## Ru (0001), bare, reaction Hf(NEtMe)4 → Hf(NEtMe)3* + NEtMe* (Hf(NEtMe)4 = tetrakis(ethylmethylamido)hafnium) at a full inhibitor layer of trimethoxy(propyl)silane (bound by Si(nPr)(OMe)3 → SiC6H15O3* + ½ H2; 1.9 per nm²), 1.57 nm² of surface per supercell
r2SCAN+rVV10 results
remark: not checked against measurements; the inhibitors move aside, over an unknown barrier
energy of the transition state with respect to the separated reactants: 1.62 eV
reaction barrier from the adsorbed state: 2.53 eV
shift of the transition-state energy by the inhibitor, inhibited less uninhibited surface, each at its best site: 4.71 eV
energy change of reaction from isolated reactants to adsorbed products: -0.03 eV